Compound & Space group & Case & Functional & Remark & Result \\
\hline
AgScSe2 & P-3m1 & electrons & r2SCAN + spin-orbit coupling & The undoped crystal's own electrons and holes change the coefficient by 10 μV/K or more up to 10¹⁸ per cm³ at 900 K, and the second set's often at heavier doping and lower temperature too. Those values hang on the gap, and on giving electrons and holes the same relaxation time. r2SCAN usually makes a gap too narrow. HSE06 gives these bands a gap of 1.38 eV & Seebeck coefficient at 600 K (doping 1e+18 per cm³) -656 μV/K; Seebeck coefficient at 600 K (doping 1e+19 per cm³) -459 μV/K; Seebeck coefficient at 600 K (doping 1e+20 per cm³) -268 μV/K; Seebeck coefficient at 600 K (doping 1e+21 per cm³) -116 μV/K \\
RhMgCuO$_4$ & Imma & - & r2SCAN meta-GGA & - & mean on site force constant (Cu) 253 N/m; mean on site force constant (Mg) 173 N/m; mean on site force constant (Rh) 537 N/m; mean on site force constant (O) 207 N/m \\
BiPdSbO6 & P-31c & holes & HSE06 + spin-orbit coupling & - & Seebeck coefficient at 900 K (doping 1e+18 per cm³) 682 μV/K; Seebeck coefficient at 900 K (doping 1e+19 per cm³) 485 μV/K; Seebeck coefficient at 900 K (doping 1e+20 per cm³) 301 μV/K; Seebeck coefficient at 900 K (doping 1e+21 per cm³) 145 μV/K \\
V$_2$TiBaO$_8$ & C2/m & holes in the valence band & HSE06 + spin-orbit coupling & - & Seebeck coefficient at 600 K (doping 1e+18 per cm³) 736 μV/K; Seebeck coefficient at 600 K (doping 1e+19 per cm³) 538 μV/K; Seebeck coefficient at 600 K (doping 1e+20 per cm³) 340 μV/K; Seebeck coefficient at 600 K (doping 1e+21 per cm³) 148 μV/K \\
Cu$_2$Li$_2$TeO$_6$ & C2/m & - & r2SCAN meta-GGA & - & rms displacement along one axis at 0 K (Li) 0.094 Å; rms displacement along one axis at 0 K (Cu) 0.043 Å; rms displacement along one axis at 0 K (Te) 0.029 Å; rms displacement along one axis at 0 K (O) 0.055 Å \\
In$_4$PdSr & Cmcm & - & r2SCAN meta-GGA & - & highest mode slope 5.4 cm-1/GPa; highest mode Gruneisen parameter 1.68; least Gruneisen parameter of modes from 50 cm-1 1.1; bulk modulus 56 GPa \\
Sc$_2$Ba$_3$F$_{12}$ & P4/mbm & holes in the valence band & r2SCAN + spin-orbit coupling & The holes are so heavy that they may hop rather than move in bands, which the calculation assumes & Seebeck coefficient at 300 K (doping 1e+18 per cm³) 712 μV/K; Seebeck coefficient at 300 K (doping 1e+19 per cm³) 514 μV/K; Seebeck coefficient at 300 K (doping 1e+20 per cm³) 319 μV/K; Seebeck coefficient at 300 K (doping 1e+21 per cm³) 144 μV/K \\
CrCaP$_2$O$_7$ & P$\bar{1}$ & at T = 600 K & r2SCAN+U & - & median speed (heat carriers along the worst direction) 1.7 km/s; median lifetime (heat carriers along the worst direction) 1.9 ps \\